DFT results

Al₃Cu₂ in P3̄m1, no. 164, under biaxial strain of -0.8% in the (0001) plane by EAM (force field) → E_strain 0.895 meV per atom, mean in-plane stress (negative in compression) -1.122 GPa
Co₂Fe₃Ni in Cmmm, no. 65, uniaxial [100] strain of -1.5% by PET-OMat-S (machine-learned potential) → E_strain 1.102 meV per atom, tension-positive uniaxial stress -2.042 GPa